Computed values

r2SCAN predicts that ZnMg3Ge4O12 in C2 has a hole conductivity effective mass (directional harmonic mean) of 1.981 m_e, a highest zone-center phonon frequency of the computed cell of 853.3 cm^-1 and a mixing enthalpy with respect to C2/c MgGeO3 and C2/c ZnGeO3 of 0.988 meV atom⁻¹.

PBEsol gives AgCsPo in P4/nmm (remark: doubtful) a hole conductivity effective mass (directional harmonic mean) of 0.381 m_e.

PBEsol predicts that Pt2Rb4S2TeSe in Cm (remark: doubtful) has a hole conductivity effective mass (directional harmonic mean) of 1.255 m_e.

r2SCAN predicts that WZn2CaO6 in R3 has a hole conductivity effective mass (directional harmonic mean) of 1.944 m_e.

r2SCAN+rVV10+SOC predicts that PbMgSSe in C2/m has a hole conductivity effective mass (directional harmonic mean) of 0.813 m_e.

LDA gives HgAlSI in P3m1 a hole conductivity effective mass (directional harmonic mean) of 0.490 m_e, a Voigt–Reuss–Hill shear modulus of 14.20 GPa, a Young's modulus E in the Hill approximation of 36.43 GPa, an elastic stiffness constant C11 of 74.87 GPa and an elastic stiffness constant C12 of 22.11 GPa.

PBEsol predicts that Mg2HfTiN4 in P2/m has a hole conductivity effective mass (directional harmonic mean) of 0.431 m_e, a Voigt–Reuss–Hill shear modulus of 150.3 GPa, a Young's modulus E in the Hill approximation of 361.1 GPa, a Hill-averaged Poisson ratio of 0.201 and an aggregate compressional wave velocity VP of 7.814 km s⁻¹.

r2SCAN gives Sn2BeMgP4 in I-4 a hole conductivity effective mass (directional harmonic mean) of 0.280 m_e.

optB88-vdW predicts that lithium zirconium chloride in R-3 has a hole conductivity effective mass (directional harmonic mean) of 1.266 m_e.

PBEsol gives Zr3Pt4As4 in I-42m a hole conductivity effective mass (directional harmonic mean) of 0.250 m_e, a Voigt–Reuss–Hill shear modulus of 42.53 GPa, a Young's modulus E in the Hill approximation of 114.8 GPa, an elastic stiffness constant C11 of 167.3 GPa and an elastic stiffness constant C12 of 109.6 GPa.

rMGGAC gives Ca2SeS2 in C2/m a hole conductivity effective mass (directional harmonic mean) of 0.640 m_e.

PBEsol gives Ti2N2O in Cmc21 (remark: doubtful) a hole conductivity effective mass (directional harmonic mean) of 1.931 m_e.

r2SCAN predicts that AgZrPO5 in C2/c (remark: doubtful) has a hole conductivity effective mass (directional harmonic mean) of 6.580 m_e.

BEEF-vdW predicts that Ti2CN4 in P-3m1 has a hole conductivity effective mass (directional harmonic mean) of 1.776 m_e.

r2SCAN predicts that Li5LaF8 in I-4m2 has a hole conductivity effective mass (directional harmonic mean) of 3.911 m_e.

TASK gives Ga5P2Sb3 in I-4m2 a hole conductivity effective mass (directional harmonic mean) of 0.135 m_e.